Q: What does r²SCAN give for Co5 Na12 Sn31 in C2, no. 5 (remark: the magnetic order is undecided)?
A: The net magnetization is 0.03 μB/atom.

Task: estimate the r2SCAN+rVV10 result for Fe1 Te2 Tl1 in I-42d, no. 122.
Answer: net magnetization 0.00 μB/atom